Computed values

With PBEsol, we obtain for Al3Ga2InScN7 (space group Cm) an energy of formation of -1.01 eV per atom.